Computed values

With r2SCAN+rVV10 with HSE06 band edges, we obtain for a gallium antisite on the bismuth site in Bi3GaS6 in No. 36 (site 8b at 0.19 0.4 0.07, in the growth that favours it most) a formation energy (EF = Eg/2) of 0.33 eV.
With r2SCAN+rVV10 with HSE06 band edges, we obtain for a native selenium interstitial in InAsSe3 in No. 36 (in the growth that favours it most) a formation energy (EF = Eg/2) of 1.19 eV.
With r2SCAN with HSE06 band edges, we obtain for a vacancy on the copper sublattice in Cu3POSe3 in No. 8 (site 4b at 0.17 0.28 0.59, in the growth that favours it most) a formation energy (EF = Eg/2) of -0.55 eV.
With r2SCAN+rVV10 with HSE06 band edges, we obtain for Li on Mg's site in MgGa2SnAs4 in I-42m (in the growth that favours it most) a formation energy (EF = Eg/2) of 0.42 eV.
Calculations on a vacancy on the oxygen sublattice in M-type terbium orthotantalate (site 8f at 0.24 0.47 0.21, in the growth that favours it most) with r2SCAN with HSE06 band edges yield a formation energy (EF = Eg/2) of 0.17 eV.
Calculations on a dysprosium-on-magnesium substitution in Mg3MoN4 in No. 31 (site 2a at 0 0.16 0, in equilibrium with the phases into which the crystal would decompose) with r2SCAN with HSE06 band edges (remark: further charges may be stable) yield a formation energy (EF = Eg/2) of 0.56 eV.
With r2SCAN+rVV10 with HSE06 band edges, we obtain for a nitrogen-on-selenium substitution in WMoSe2S2 in No. 187 (in the growth that favours it most) a formation energy (EF = Eg/2) of 1.23 eV.
With r2SCAN with HSE06 band edges, we obtain for interstitial H in gamma-BiB3O6 in P21/c (in the growth that favours it most) a formation energy (EF = Eg/2) of 0.76 eV.
With r2SCAN with HSE06 band edges, we obtain for a terbium antisite on the holmium site in TbHo3S6 in No. 11 (site 2e at 0.68 0.25 0.0, in the growth that favours it most) a formation energy (EF = Eg/2) of -0.05 eV.
With r2SCAN+rVV10 with HSE06 band edges, we obtain for Sn on As's site in SbAs3Se6 in P21/m (site 2e at 0.91 0.25 0.15, in the growth that favours it most) a formation energy (EF = Eg/2) of 0.23 eV.
Calculations on a native beryllium interstitial in ZnBeTe2 in No. 31 (in the growth that favours it most) with r2SCAN+rVV10 with HSE06 band edges yield a formation energy (EF = Eg/2) of 3.47 eV.
Calculations on a hydrogen interstitial in antifluorite dimagnesium stannide (in the growth that favours it most) with r2SCAN with HSE06 band edges (remark: further charges may be stable) yield a formation energy (EF = Eg/2) of 1.79 eV.
Calculations on a selenium antisite on the oxygen site in Mg2OSe in No. 59 (in the growth that favours it most) with r2SCAN with HSE06 band edges yield a formation energy (EF = Eg/2) of 2.15 eV.
Calculations on a lithium-on-zinc substitution in Y2ZnS4 in No. 62 (in the growth that favours it most) with r2SCAN with HSE06 band edges (remark: further charges may be stable) yield a formation energy (EF = Eg/2) of -0.02 eV.
Calculations on an erbium-on-yttrium substitution in Y4Al2O9 (yttrium aluminium monoclinic) in No. 14 (site 4e at 0.28 0.09 0.81, in the growth that favours it most) with r2SCAN with HSE06 band edges yield a formation energy (EF = Eg/2) of 0.12 eV.
With r2SCAN with HSE06 band edges, we obtain for an aluminum-on-hafnium substitution in BaHfN2 in No. 129 (in the growth that favours it most) a formation energy (EF = Eg/2) of 1.74 eV.
With r2SCAN+rVV10 with HSE06 band edges, we obtain for a fluorine-on-selenium substitution in Cu2CdSnTeSe3 in No. 8 (site 2a at 0.88 0 0.77, in the growth that favours it most) a formation energy (EF = Eg/2) of 1.30 eV.
Calculations on Tb on Cd's site in Cd5SeS4 in R3m (site 3a at 0 0 0.8, in the growth that favours it most) with r2SCAN+rVV10 with HSE06 band edges yield a formation energy (EF = Eg/2) of 0.50 eV.
Calculations on Li on Mg's site in Ba3MgTa2O9 in P-3m1 (in the growth that favours it most) with r2SCAN with HSE06 band edges yield a formation energy (EF = Eg/2) of -0.53 eV.
Calculations on Cl on O's site in GeSi3O8 in P3221 (site 6c at 0.06 0.85 0.56, in the growth that favours it most) with r2SCAN with HSE06 band edges yield a formation energy (EF = Eg/2) of 2.13 eV.
Calculations on I on Te's site in HgTe in P3221 (in the growth that favours it most) with r2SCAN+rVV10 with HSE06 band edges (remark: further charges may be stable) yield a formation energy (EF = Eg/2) of 0.65 eV.
Calculations on a nitrogen-on-oxygen substitution in Ca2SnO4 (dicalcium stannate) in No. 74 (site 8h at 0 0.04 0.25, in the growth that favours it most) with r2SCAN with HSE06 band edges yield a formation energy (EF = Eg/2) of 2.92 eV.
With r2SCAN with HSE06 band edges, we obtain for a vacancy on the oxygen sublattice in KNa2P3O9 in No. 2 (site 2i at 0.26 0.58 0.87, in the growth that favours it most) (remark: further charges may be stable; From another starting structure this defect rearranged the whole cell, so a lower form exists, its energies are upper limits, and its levels may be wrong) a formation energy (EF = Eg/2) of 0.93 eV.
With r2SCAN+rVV10 with HSE06 band edges, we obtain for a lithium-on-cadmium substitution in chalcopyrite CdSiSb2 (in the growth that favours it most) a formation energy (EF = Eg/2) of 0.39 eV.